{"compound": "substrate-free HfO2 film 6 cation layers thick, cut parallel to the (111) plane of the monoclinic P21/c crystal", "system": "bare, La_Hf (1) with H_i (1) per 49 Å² cell, both in the first subsurface cation layer", "method": "r2SCAN+rVV10", "remark": "not checked against measurements", "site-averaged lanthanum effective coordination number": 7.4, "⟨d_bond⟩ of La [Å]": 2.503, "average Bader effective charge of La [e]": 2.20, "d_min(La–H) [Å]": 3.26, "average bond vector change in regions remote from the dopants [Å]": 0.01}
{"compound": "a free-standing (111) film of 6 cation layers cut from polar orthorhombic (Pca21) Hf0.5Zr0.5O2", "system": "polar axis c, Hf and Zr in alternate planes, with 1 × (OH⁻ added on the positive face and H⁺ added on the negative face), doped with 1 La for Hf and 1 interstitial H per 45 Å² cell, dopants in the middle layers", "method": "r2SCAN+rVV10", "remark": "not checked against measurements", "site-averaged lanthanum effective coordination number": 7.1, "⟨d_bond⟩ of La [Å]": 2.395, "average Bader effective charge of La [e]": 2.16, "d_min(La–H) [Å]": 3.86, "average bond vector change in regions remote from the dopants [Å]": 0.02}